Computed values

(100)-oriented AuCu2Zn surface in I-4m2, 7.5-Å-thick slab by r2SCAN+rVV10 → DOS within ~0.2 eV of EF 0.287 states/eV per atom
(10-10)-oriented CoNi2Ga6 surface in P-3m1, 6.9-Å-thick slab by PBEsol (remark: doubtful) → DOS within ~0.2 eV of EF 0.534 states/eV per atom